Computed values

formula & symmetry & method & calculated band gap [eV] \\
\hline
GeO & P4/nmm, no. 129 & r2SCAN+rVV10 & 1.0 \\